DFT results

| crystal | system | functional | remark | segregation energy relative to a substitutional site in bulk RhAl (negative = favorable segregation) [eV] |
|---|---|---|---|---|
| RhAl (CsCl prototype), Σ3 (111)[1-10] symmetric tilt grain boundary, Zr on Al site | Al-site substitution at the site of greatest compression, GB area per solute 0.61 nm² | DFT-r2SCAN | not checked against measurements | -0.31 |